{"formula": "In-Zn-O in the amorphous phase (In:Zn at. ratio 1:5)", "case": "Zn atom (bonded to 5 O; 3.53 Å from the defect) at interstitial H (charge -1; as a hydroxyl; nearest metals In at 2.3 Å, Zn at 2.4 Å, Zn at 2.5 Å, Zn at 2.5 Å and Zn at 2.6 Å)", "xc": "LAK on r²SCAN geometries", "remark": "such values missed their lab check; a learned potential made the glass; metals trap two of the electrons, and in HSE06 such forms are almost never as stable as charge +1; the sign means little, as η is near 1", "C_Q(⁶⁷Zn) [MHz]": 22.2}
{"formula": "a-InGaZnO₄ obtained at a quenching rate of 270 K ps⁻¹", "case": "Zn atom (bonded to 4 O at 1.88 to 2.17 Å), melt-quench model no. 1, without defects", "xc": "LAK on r²SCAN geometries", "remark": "such values missed their lab check; a learned potential made the glass; the sign means little, as η is near 1", "C_Q(⁶⁷Zn) [MHz]": 39.4}
{"formula": "amorphous In-Ga-Zn-O (In:Ga:Zn = 1:3:6)", "case": "Zn atom (bonded to 4 O; 3.65 Å from the defect) at interstitial H (charge +1; as a hydroxyl; nearest metals Zn at 2.4 Å, Zn at 2.5 Å, Zn at 2.7 Å, Ga at 2.9 Å and In at 2.9 Å)", "xc": "LAK on r²SCAN geometries", "remark": "such values missed their lab check; a learned potential made the glass", "C_Q(⁶⁷Zn) [MHz]": 20.3}
{"formula": "amorphous In-Ga-Zn-O (In:Ga:Zn = 1:1:2)", "case": "Zn atom (bonded to 4 O at 1.93 to 2.04 Å), melt-quench model no. 2, without defects", "xc": "LAK on r²SCAN geometries", "remark": "such values missed their lab check; a learned potential made the glass", "C_Q(⁶⁷Zn) [MHz]": 22.4}
{"formula": "amorphous In-Ga-Zn oxide (In:Ga:Zn = 2:1:1)", "case": "Zn atom (bonded to 4 O; to 5 O without the defect; 2.55 Å from the defect) at an O vacancy (charge 0; the missing O was bonded to 1 In, 1 Ga and 1 Zn; nearest metals Ga at 1.5 Å, In at 1.9 Å, Zn at 2.5 Å, Ga at 3.4 Å and Zn at 3.5 Å)", "xc": "LAK on r²SCAN geometries", "remark": "such values missed their lab check; a learned potential made the glass", "C_Q(⁶⁷Zn) [MHz]": 31.2}
{"formula": "amorphous In-Ga-Zn-O (In:Ga:Zn = 3:1:2)", "case": "Zn atom (bonded to 5 O at 1.94 to 2.29 Å), melt-quench model no. 7, without defects", "xc": "HSE06 on r²SCAN geometries", "remark": "such values missed their lab check; a learned potential made the glass", "C_Q(⁶⁷Zn) [MHz]": 15.5}
{"formula": "amorphous In-Ga-Zn oxide (In:Ga:Zn = 1:1:4)", "case": "Zn atom (bonded to 3 O at 1.87 to 2.00 Å), defect-free, quenched sample 1", "xc": "HSE06 on r²SCAN geometries", "remark": "such values missed their lab check; a learned potential made the glass", "C_Q(⁶⁷Zn) [MHz]": 47.8}
{"formula": "amorphous In-Ga-Zn-O (In:Ga:Zn = 2:1:3)", "case": "Zn atom (neighbours O at 1.90, 1.98 and 2.15 Å; H at 1.62 Å; nearest metal Ga at 2.63 Å; 1.62 Å from the defect) at an O vacancy holding one H (charge -1; as H on metal; the missing O was bonded to 2 In, 1 Ga and 1 Zn; nearest metals In at 2.1 Å, Zn at 2.1 Å, Ga at 2.1 Å, In at 2.2 Å and Zn at 3.3 Å)", "xc": "HSE06 on r²SCAN geometries", "remark": "such values missed their lab check; a learned potential made the glass; metals trap two of the electrons, and in HSE06 such forms are almost never as stable as charge +1; includes a lasting rearrangement of the glass", "C_Q(⁶⁷Zn) [MHz]": 27.3, "ηQ": 0.52}
{"formula": "amorphous In-Ga-Zn-O (In:Ga:Zn = 1:3:2)", "case": "Zn atom (bonded to 4 O; 2.50 Å from the defect) at interstitial H (charge -1; as a hydroxyl; nearest metals Ga at 2.4 Å, Zn at 2.5 Å, Zn at 2.5 Å, Zn at 2.7 Å and Ga at 2.7 Å)", "xc": "HSE06 on r²SCAN geometries", "remark": "such values missed their lab check; a learned potential made the glass; metals trap two of the electrons, and in HSE06 such forms are almost never as stable as charge +1; includes a lasting rearrangement of the glass", "C_Q(⁶⁷Zn) [MHz]": -19.1}
{"formula": "amorphous In-Ga-Zn-O (In:Ga:Zn = 2:1:2)", "case": "Zn atom (bonded to 4 O; 3.12 Å from the defect) at interstitial H (charge -1; as H on metal; nearest metals In at 1.8 Å, Zn at 1.8 Å, In at 3.0 Å, Zn at 3.1 Å and Zn at 3.2 Å)", "xc": "HSE06 on r²SCAN geometries", "remark": "such values missed their lab check; a learned potential made the glass; usually not the lowest form at this charge", "C_Q(⁶⁷Zn) [MHz]": 25.8}
{"formula": "In-Zn-O in the amorphous phase (In:Zn at. ratio 1:1)", "case": "Zn atom (bonded to 4 O; 3.16 Å from the defect) at interstitial H (charge +1; as a hydroxyl; nearest metals In at 2.5 Å, In at 2.7 Å, In at 2.7 Å, Zn at 2.8 Å and Zn at 2.9 Å)", "xc": "HSE06 on r²SCAN geometries", "remark": "such values missed their lab check; a learned potential made the glass; includes a lasting rearrangement of the glass", "C_Q(⁶⁷Zn) [MHz]": -14.6}
{"formula": "amorphous In-Ga-Zn-O (In:Ga:Zn = 5:1:6)", "case": "Zn atom (bonded to 4 O; 1.82 Å from the defect) at an O vacancy (charge +2; the missing O was bonded to 1 In and 3 Zn; nearest metals Zn at 1.8 Å, Zn at 2.4 Å, Zn at 2.5 Å, Zn at 2.9 Å and In at 3.2 Å)", "xc": "HSE06 on r²SCAN geometries", "remark": "such values missed their lab check; a learned potential made the glass", "C_Q(⁶⁷Zn) [MHz]": 12.8}
{"formula": "In-Zn-O in the amorphous phase (In:Zn at. ratio 1:2)", "case": "Zn atom (bonded to 3 O at 1.84 to 1.92 Å), melt-quench model no. 1, without defects", "xc": "LAK on r²SCAN geometries", "remark": "such values missed their lab check; a learned potential made the glass", "C_Q(⁶⁷Zn) [MHz]": 59.1}
{"formula": "In-Zn-O in the amorphous phase (In:Zn at. ratio 1:3)", "case": "Zn atom (bonded to 4 O at 1.92 to 2.13 Å), melt-quench model no. 1, without defects", "xc": "LAK on r²SCAN geometries", "remark": "such values missed their lab check; a learned potential made the glass; the sign means little, as η is near 1", "C_Q(⁶⁷Zn) [MHz]": 34.7}
{"formula": "Ga-Zn-O in the amorphous phase (Ga:Zn at. ratio 1:2)", "case": "Zn atom (bonded to 4 O; 3.69 Å from the defect) at interstitial H (charge +1; as a hydroxyl; nearest metals Zn at 2.3 Å, Ga at 2.4 Å, Ga at 2.8 Å, Zn at 3.0 Å and Zn at 3.1 Å)", "xc": "LAK on r²SCAN geometries", "remark": "such values missed their lab check; a learned potential made the glass; includes a lasting rearrangement of the glass", "C_Q(⁶⁷Zn) [MHz]": -16.9}
{"formula": "Ga-Zn-O in the amorphous phase (Ga:Zn at. ratio 1:5)", "case": "Zn atom (bonded to 3 O; to 4 O without the defect; 1.89 Å from the defect) at an O vacancy (charge +2; the missing O was bonded to 4 Zn; nearest metals Zn at 1.9 Å, Zn at 2.4 Å, Zn at 2.7 Å, Zn at 2.8 Å and Ga at 3.1 Å)", "xc": "LAK on r²SCAN geometries", "remark": "such values missed their lab check; a learned potential made the glass; includes a lasting rearrangement of the glass", "C_Q(⁶⁷Zn) [MHz]": 50.8}
{"formula": "amorphous In-Zn oxide (In:Zn = 5:1)", "case": "Zn atom (bonded to 4 O; to 5 O without the defect; 2.23 Å from the defect) at an O vacancy (charge +2; the missing O was bonded to 4 In and 1 Zn; nearest metals Zn at 2.2 Å, In at 2.5 Å, In at 2.6 Å, In at 2.7 Å and In at 2.8 Å)", "xc": "r2SCAN meta-GGA", "remark": "such values missed their lab check; a learned potential made the glass", "C_Q(⁶⁷Zn) [MHz]": 18.9, "ηQ": 0.60}
{"formula": "amorphous In-Ga-Zn oxide (In:Ga:Zn = 5:1:3)", "case": "Zn atom (bonded to 4 O; 3.69 Å from the defect) at interstitial H (charge +1; as a hydroxyl; nearest metals In at 2.5 Å, In at 2.6 Å, In at 2.7 Å, In at 2.7 Å and In at 3.0 Å)", "xc": "r2SCAN meta-GGA", "remark": "such values missed their lab check; a learned potential made the glass", "C_Q(⁶⁷Zn) [MHz]": -15.7, "ηQ": 0.30}
{"formula": "amorphous Ga-Zn oxide (Ga:Zn = 5:1)", "case": "Zn atom (bonded to 5 O; 3.57 Å from the defect) at interstitial H (charge -1; as H on metal; nearest metals Ga at 1.6 Å, Ga at 2.5 Å, Ga at 2.8 Å, Ga at 3.0 Å and Ga at 3.3 Å)", "xc": "r2SCAN meta-GGA", "remark": "such values missed their lab check; a learned potential made the glass; usually not the lowest form at this charge", "C_Q(⁶⁷Zn) [MHz]": -8.7, "ηQ": 0.84}